First-principles data

tetragonal Al1 Ta2 V3 (P4/mmm) was studied in GGA-PBEsol, where its cell volume per atom equals 14.9 Å^3/atom.